DFT results

Calculations on Y6C2NS3 (C2/m) with r2SCAN yield an imaginary part of the dielectric constant due to interband transitions at 3 eV of 4.3 and an imaginary part of the dielectric constant due to interband transitions at 5 eV of 6.1.
Calculations on TiFeSr₂O₆ (Fm3̄m) with r2SCAN+U yield an imaginary part of the dielectric constant due to interband transitions at 3 eV of 1.7 and an imaginary part of the dielectric constant due to interband transitions at 5 eV of 4.9.
Calculations on Zn₃RuTi₄ (P4/mmm) with r2SCAN yield an imaginary part of the dielectric constant due to interband transitions at 0.5 eV of 47, an imaginary part of the dielectric constant due to interband transitions at 0.75 eV of 38, an imaginary part of the dielectric constant due to interband transitions at 1 eV of 33, an imaginary part of the dielectric constant due to interband transitions at 1.25 eV of 30, an imaginary part of the dielectric constant due to interband transitions at 1.5 eV of 31 and an imaginary part of the dielectric constant due to interband transitions at 2 eV of 23.
With r2SCAN, we obtain for Zn₅Ir₂La (Immm) an imaginary part of the dielectric constant due to interband transitions at 0.5 eV of 88, an imaginary part of the dielectric constant due to interband transitions at 0.75 eV of 65, an imaginary part of the dielectric constant due to interband transitions at 1 eV of 50, an imaginary part of the dielectric constant due to interband transitions at 1.25 eV of 34, an imaginary part of the dielectric constant due to interband transitions at 1.5 eV of 28 and an imaginary part of the dielectric constant due to interband transitions at 2 eV of 16.
Calculations on AuMgCa (I4/mmm) with r2SCAN yield an imaginary part of the dielectric constant due to interband transitions at 3 eV of 4.1 and an imaginary part of the dielectric constant due to interband transitions at 5 eV of 3.8.
Calculations on Au₂Ca₄N (I4/mmm) with r2SCAN yield an imaginary part of the dielectric constant due to interband transitions at 3 eV of 3.7 and an imaginary part of the dielectric constant due to interband transitions at 5 eV of 6.2.
Calculations on GaPtScSi (Amm2) with r2SCAN yield an imaginary part of the dielectric constant due to interband transitions at 3 eV of 16 and an imaginary part of the dielectric constant due to interband transitions at 5 eV of 10.
Calculations on CaBaSi₂ (Amm2) with r2SCAN yield an imaginary part of the dielectric constant due to interband transitions at 3 eV of 12 and an imaginary part of the dielectric constant due to interband transitions at 5 eV of 5.8.